WPt2Al4 (R-3m) / MACE-MPA-0 (machine-learned potential) / shear modulus (VRH average) 84.27 GPa / polycrystalline Young's modulus (Hill) 219.4 GPa / C11 303.9 GPa / C12 140.3 GPa / C13 122.8 GPa / C33 283.7 GPa
NbCo3 (R-3m) / MACE-MPA-0 (machine-learned potential) / C44 81.73 GPa / Poisson's ratio ν_H in the Hill approximation 0.319 / polycrystalline longitudinal sound velocity 6.291 km/s / speed of sound (shear waves, polycrystal) 3.246 km/s / Θ_D (elastic) 470.0 K
GeSnC (P2/c, No. 13) / DFT (PBEsol) / energy per atom referenced to the I41md atomic arrangement -91.54 meV atom⁻¹
intermetallic Fe3Mn2 (I4/mmm, No. 139) / DFT (PBEsol) / density 8.581 g/cm^3 / average nearest-neighbor distance ⟨d_NN⟩ 2.390 Å / unit cell dimension a 2.756 Å / cell parameter along the c axis 14.13 Å / average of the 8 shortest interatomic distances from the Mn site 2.400 Å
intermetallic Fr3Bi (P63/mmc, No. 194) / PET-MAD-S 1.6 (machine-learned potential) / formation enthalpy -0.34 eV/atom
PbO2 (lead oxide) (Pnma, No. 62), +1.5% biaxial strain in (010), no Poisson relaxation / MACE-MPA-0 (machine-learned potential) / E_strained − E_unstrained 4.363 meV atom⁻¹ / mean in-plane normal stress in the tension-positive convention 3.148 GPa
Mn3Co4Ge (manganese cobalt germanide) (Cmcm, No. 63) / DFT (r2SCAN) / density 8.541 g/cm^3 / average nearest-neighbor distance ⟨d_NN⟩ 2.457 Å / unit cell dimension a 5.693 Å / b-axis lattice constant 11.37 Å / cell parameter along the c axis 5.687 Å
intermetallic La2FeRu2Ni (C2/m, No. 12) / MACE-MPA-0 (machine-learned potential) / minimum optical phonon frequency ω_min at the Γ point (imaginary modes negative) 77.89 cm-1